Calculated properties

LaPtGe (space group I4<sub>1</sub>md) / r2SCAN meta-GGA / magnetic moment per atom 0.00 Bohr magnetons per atom